r²SCAN+rVV10 run on OH-terminated amorphous HfO2 (6.7 OH nm⁻²), reaction O-H* + ZrCp(NMe2)3 → O-Zr(C5H5)(NMe2)2* + HNMe2 (ZrCp(NMe2)3 = (cyclopentadienyl)tris(dimethylamido)zirconium) at a full inhibitor layer of (dimethylamino)trimethylsilane (bound by SiMe3(NMe2) + H* → SiC3H9* + C2H7N; 2.5 per nm²), less one molecule per cell,, surface cell area 1.19 nm² (remark: not checked against measurements; one patch of a glass that a learned potential made) finished: reaction energy from the separated reactants to the adsorbed products = -1.15 eV